First-principles data

r²SCAN+rVV10 predicts that the band of the rock of CH2 bonded to two C (mixed with the bend of CH bonded to two C and Ir; the higher in wavenumber of 2 such; one mode per cell) at the reacting site after the step O-H* + Ir(MeCp)(chd) → O-Ir(chd)* + MeCpH (chd = 1,3-cyclohexadiene) on hydroxylated (101) face of α-cristobalite SiO$_2$ with 4.9 OH nm⁻² present as single silanols (1.6 nm² supercell) (remark: such values missed their lab check in r2SCAN+rVV10; the product may have lower forms) has a harmonic frequency of 1031 cm⁻¹. rev-vdW-DF2 gives the band of the wag of SiH2 bonded to two Ge (one mode per cell) at the reacting site before the step SiH2* → SiH* + H* (bridging neighbouring atoms of two dimers in one row (Ge and Ge)) on otherwise bare Si(001)-2×1 (2.4 nm² supercell) a harmonic frequency of 607 cm⁻¹. rev-vdW-DF2 gives the band of the bend of OH bonded to two Zn (mixed with the bend of OH bonded to Ga; the higher in wavenumber of 2 such; one mode per cell) at the reacting site after the step O-HfCl3* + H2O → O-HfCl2(OH)* + HCl (earlier: HfCl4 binds at O-H and loses Cl as HCl) on amorphous InGaZnO$_4$ with a surface OH density of 6.9 nm⁻² (1.2 nm² supercell) (remark: such values missed their lab check in r2SCAN+rVV10; one small patch, and a learned potential made the glass; other bonds also changed, which the equation doesn't show; the product may have lower forms) a harmonic frequency of 908 cm⁻¹. rev-vdW-DF2 gives the band of the bend of NH bonded to Hf and Si (one mode per cell) at the reacting site before the step N-Hf(NH2)(NEtMe)2* + NH3 → N-Hf(NH2)2(NEtMe)* + HNEtMe (earlier: Hf(NEtMe)4 binds at N-H and loses NEtMe as HNEtMe, then NH3 replaces the grafted group's NEtMe with NH2, releasing HNEtMe) on (0001) surface of β-Si$_3$N$_4$ bearing 6.0 NH$_2$ and 6.0 NH per square nanometer (1.5 nm² supercell) (remark: such values missed their lab check in r2SCAN+rVV10) a harmonic frequency of 953 cm⁻¹. PBEsol at r²SCAN's lattice predicts that the H–Ti complex (H$_\text{i}$–Ti$_\text{Hf}$) in orthorhombic HfO$_2$ [Pca2$_1$] (charge -2, C1 symmetry, local vibrational mode: the 3rd highest of 3) has a harmonic vibrational frequency of 1047 cm⁻¹. PBEsol at r²SCAN's lattice gives the Be–In complex (Be$_\text{i}$–In$_\text{Ga}$) in GaN (charge +2, Cs symmetry, local vibrational mode: the 2nd highest of 5) a harmonic vibrational frequency of 817 cm⁻¹. PBEsol predicts that the band of the bend of SiH bonded to three Mo (the lower in wavenumber of 2 such; one mode per cell) at the reacting site after the step SiH3(NiPr2) → SiH3* + NiPr2* on Mo(110) (clean) (1.1 nm² supercell) (remark: such values missed their lab check in r2SCAN+rVV10; the product may have lower forms) has a harmonic frequency of 479 cm⁻¹.